- SiH2I2 adsorbed on monolayer WS2 (freestanding), not dissociated, surface concentration 0.72E14 cm-2: r²SCAN+rVV10 Bader net charge on the adsorbed molecule or its fragments 0.03 e, ΔE_vac on adsorption -0.08 eV
- Sn-substituted Pca2₁ HfO2, 6.25% of cation sites, (001) film, +2% biaxial strain, one Hf30Sn2O64 SQS, lowest-barrier unconstrained switching path found, 32 f.u.: r²SCAN+rVV10 V‡ per cation site 34.32 Å3, theoretical bandgap (at the transition state) 4.6 eV
- interstitial O near the interface of amorphous HfO2 on amorphous In2O3, 1.7 Å into the amorphous HfO2 from interface 2, bonded to 2 In + 1 O at charge +2, bonded to 2 Hf + 1 In at charge -2, Fermi level at the VBM of amorphous In2O3, against O2 molecules: DFT (r2SCAN) (remark: one site in one model; the defect moves or rebonds away from this site; not converged with the cell's size; not checked against measurements) defect formation energy E_f for q = -1 2.33 eV
- borophosphosilicate glass (Si28B6P4O75, B:P:Si = 3:2:14), reaction B-O + CH3OH → B-OCH3 + H-O of one molecule with one B-O bond, avg. over 3 typical bond sites: r²SCAN on r²SCAN+rVV10 geometries (remark: barely checked against measurements; the glass is a bond-switching model; probably about 0.2 eV too low, to judge by coupled cluster on molecules; at some sites the attacked bond doesn't fully break; at some sites it includes the molecule's move from another atom, where it may react more easily) reaction barrier measured from the molecule's most stable state beside the bond 1.64 eV
- one Zr adatom on free-standing monolayer 1H-MoS2 with a 21.8° pentagon/heptagon tilt grain boundary (Mo-Mo bonded): rev-vdW-DF2 on r²SCAN+rVV10 geometries (remark: the same calculation in r2SCAN+rVV10 missed its lab check) binding energy at the most stable site, relative to the free atom (positive = bound) 6.86 eV, saddle-point energy for passing through, measured from the free-atom limit -4.77 eV, energy of the most strongly bound site measured from the adatom state on the pristine sheet -3.46 eV, energy difference between the penetration transition state and an adatom on the pristine sheet, positive if the transition state is higher -1.36 eV
- hydroxylated m-HfO2(-111) with 2.3 terminal OH, 2.3 bridging OH and 2.3 H2O per nm², reaction O-H* + Hf(NEtMe)4 → O-Hf(NEtMe)3* + HNEtMe (first ligand exchange), simulation box cross-sectional area: 1.31 nm2: RPBE//r²SCAN+rVV10 (remark: not checked against measurements; includes a rearrangement of the surface; other bonds change too) binding energy of the reactant to the surface (negative if bound) 1.02 eV
- dissociation of adsorbed CH2CHCH into CHCHCH* and H* on Ni-terminated δ-Ni2Si(100) (lattice parameters b < a < c) bearing 15.3 Si atoms per nm², slab area 1.05 × 10⁻¹⁴ cm² per cell: rev-vdW-DF2 (remark: this method missed its lab check on clean surfaces' barriers) activation energy of the reverse reaction from the separately adsorbed products 1.36 eV, transition-state energy relative to that on the clean surface, both referenced to the gas phase 0.58 eV
- aqueous-phase oxidation of the Ge-Ge bond of GeH(GeH3)(OH)-GeH3 (Ge cluster model) by H2O2 + HCl, 3 extra waters included explicitly, relative to the preassociated etchant at 1 M, multistep oxidation path: ωB97M-V/SMD//B3LYP-D4 (remark: this method missed its lab check; the change with temperature is unreliable; ωB97M-V's barriers for Ge and SiGe are far above those from measured etch rates) Gibbs free energy of activation ΔG‡ at 80 °C for the greatest climb from the reactants or any previously reached minimum 127.0 kJ/mol, log10 of the Eyring rate constant per bond (s⁻¹) at 80 °C and 1 M preassociated etchant -5.9
- Cu substituting for Al at the coincidence interface of Al3Sc(111) with N-terminated WC-type TaN(0001), 1 solute per 0.87 nm², 1:4 surface unit cell match, twist angle 0°, TaN strain -1.6% and -1.6%: DFT (PBEsol) (remark: the same calculation in r2SCAN missed its lab check; an idealized interface, with no sites tried inside the TaN; the conductor would break within itself first; the fracture surfaces are metastable) Rice-Wang ΔW_sep per solute, solute retained on the cleaved Al3Sc surface (< 0 embrittling) 0.38 eV
- H at an interstitial site in low-density amorphous InGaZnO4, ρ = 5.24 g cm⁻³, structure 1, 168 atoms per cell: HSE06 + transition-state theory with r²SCAN prefactors (remark: a learned potential made the glass; the activation energy is too high, to judge by measurements) log₁₀(D / cm² s⁻¹) at 100 °C for EF = E_CBM, including trapping at q = -1 -16.5, log₁₀(D / cm² s⁻¹) at 200 °C for EF = E_CBM, including trapping at q = -1 -13.3, log₁₀(D / cm² s⁻¹) at 300 °C for EF = E_CBM, including trapping at q = -1 -11.3, log₁₀(D / cm² s⁻¹) at 400 °C for EF = E_CBM, including trapping at q = -1 -9.9
- B1-phase Zn0.67Mg0.33O with Si occupying 2.08% of the cation sites and 2.08% of the cation sites vacant for charge compensation, zero external stress, random alloy modelled by one Zn30Mg16SiO48 SQS: DFT-LDA (remark: the same calculation in r2SCAN+rVV10 missed its lab check) relative energy with respect to the wurtzite phase 16.1 meV per formula unit
- monoclinic ZrO2 (space group P21/c), C on O's site next to Hf on Zr's site, charge +3, spin 1/2, on the O site with 3 Zr at a mean 2.09 Å, about C1 symmetry, nucleus: O with 3 Zr at 2.14 to 2.20 Å and 1 Hf at 2.30 Å, 2.54 Å from the atom with the most spin: DD-PBE0 on HSE06 geometries isotropic hyperfine parameter a for ¹⁷O -12.8 MHz, ¹⁷O anisotropic hfi parameter (A∥ − a)/2 -3.10 MHz, nuclear quadrupole coupling constant of ¹⁷O -1.05 MHz, N↑ − N↓ in the atom's Voronoi cell 0.024 electrons
- amorphous 1:4:1 indium-gallium-zinc oxide, Ga atom (bonded to 6 O; 3.10 Å from the defect) at interstitial H (charge -1; as H on metal; nearest metals Ga at 1.6 Å, Ga at 1.8 Å, Zn at 2.8 Å, Ga at 3.1 Å and In at 3.2 Å): HSE06 on r²SCAN geometries (remark: such values missed their lab check; a learned potential made the glass; usually not the lowest form at this charge) quadrupole interaction constant C_Q of the ⁷¹Ga nucleus 13.5 MHz
- O vacancy with added 2 H near the interface of Hf0.5Zr0.5O2/SiO2 on Si(001), 0.1 Å into the amorphous SiO2 from interface 2, the first interface of SiO2 with Hf0.5Zr0.5O2: hybrid DFT (HSE06) (remark: one site in one model; this method missed its lab check) Fermi energy relative to the Si VBM at which charge states +2 and 0 are equally stable 0.37 eV
- GaAs, (V_As + N_As) complex, charge +1, C1 symmetry, local vibrational mode: the highest of 3, mainly a stretch of Ga-N: RPBE at r²SCAN's lattice (remark: the cell may be too small) harmonic vibrational frequency (64-site supercell, single k-point) 514 cm^-1
- cubic Cu (space group No. 225), random distribution of Ti on the Cu sublattice, 2.9 defects per 100 lattice sites: LDA on PBEsol geometries Fermi-level DOS per atom 0.37 states/(eV atom)
- HfZrO4 (space group No. 7), (V_O + Ta_Hf) complex, polar orthorhombic phase, Hf and Zr in alternate (001) planes, charge 0, spin 1/2, on the O site with 2 Hf and 2 Zr at a mean 2.19 Å, about C1 symmetry, nucleus: Hf with 7 O at 2.04 to 2.25 Å, 3.51 Å from the atom with the most spin: hybrid DFT (HSE06) N↑ − N↓ in the atom's Voronoi cell 0.003 electrons, d-orbital spin population in the atom's PAW sphere 0.002 electrons
- monoclinic Ga2O3, (Si_Ga + Li_Ga) complex, charge +1, spin 1, on the Ga site with 4 O at a mean 1.84 Å and the Ga site with 4 O at a mean 1.84 Å, about C1 symmetry, nucleus: O with 3 Ga at 1.85 to 2.00 Å, 4.93 Å from the atom with the most spin: DD-PBE0 on HSE06 geometries isotropic hyperfine parameter a for ¹⁷O -16.2 MHz, ¹⁷O anisotropic hfi parameter (A∥ − a)/2 -10.7 MHz, nuclear quadrupole coupling constant of ¹⁷O 3.62 MHz, N↑ − N↓ in the atom's Voronoi cell 0.120 electrons
- [Ru(CH2N5)(OH)(H2O)4] in aqueous solution, octahedral, singlet, ligand bound by 1 ring N; ligand, in any protonation state: 5-aminotetrazolate: ωB97M-V/SMD//B3LYP-D4 with no outer waters WBI between Ru and the donor N atom in the ligand ring 0.51, WBI of the Ru–O(hydroxide) bond 0.46, smallest Wiberg bond order among the Ru–OH2 bonds 0.21, largest Wiberg index between ruthenium and any aqua ligand 0.28
- gaseous MnCp(CO)(N2), name: carbonyl(cyclopentadienyl)(dinitrogen)manganese: r²SCAN-D4//ωB97X-D3(BJ) (remark: not checked against measurements; a ground state's spin is unsure) vertical electron affinity 0.87 eV, AEA 1.28 eV
- GaN, Pt_Ga defect, charge +2, spin 1/2, about Cs symmetry, nucleus: Pt with 4 N at 1.96 to 1.98 Å, part of the defect and with the most spin: r²SCAN on HSE06 geometries (remark: transition-metal guests' couplings missed their lab check; much of the isotropic part may be the PAW potential's error; the orbital term is left out, and may be large; in a test radical the isotropic part was over 25% off the all-electron value) A_iso(¹⁹⁵Pt) -772 MHz
- rutile (TiO2), F_O defect, total magnetization (μB): 0 for q = +1, 1 for q = 0: hybrid DFT (HSE06) (remark: depends on the cell's size) (+1/0) charge transition level above the VBM 3.13 eV, (+1/0) charge transition level below the CBM 0.29 eV
- MoO2Cl2(ads) → MoOCl2(ads) + O(ads) on Mo(110) at a CO precoverage of 7.1 nm⁻², slab area 1.12 × 10⁻¹⁴ cm² per cell: r²SCAN+rVV10//rev-vdW-DF2 (remark: the same calculation in rev-vdW-DF2 missed its lab check on clean surfaces' barriers; it may split as it lands) Ea from the adsorbed reactant 0.41 eV
- single molybdenum atom adsorbed on the Si-terminated (001) facet of C11b-structured MoSi2, bulk-terminated, minimum-surface-energy termination: RPBE (remark: the same calculation in r2SCAN missed its lab check on pure metals' adatoms; its lowest form is Mo on Si's site plus Si adatom; this ideal face wouldn't be stable in equilibrium; may not be converged with the cell's size) diffusion activation energy Q = E_f + Em, stoichiometric crystal at 300 °C 3.00 eV